formula, space group, theory, ΔEf [eV atom⁻¹]
Co5Fe4, "I4/mmm, no. 139", MACE-MPA-0 (machine-learned potential), 0.03
GeHfIr, "P-6m2, no. 187", RPA@r²SCAN, -0.80
Rb2Na2HgP2, R-3m, DFT (r2SCAN), -0.42
ordered Hg0.25Mg0.75Se, "P-43m, no. 215", DFT (r2SCAN), -1.16
ordered Hf0.25Ti0.75C, "Pm-3m, no. 221", OFR2, -1.02
SnGe3S8, C2, DFT (PBEsol), -0.34
TaWS2Se2, P3m1, HSE06+D3(BJ), -0.94
Ag2CuLa, "F-43m, no. 216", LAK, -0.08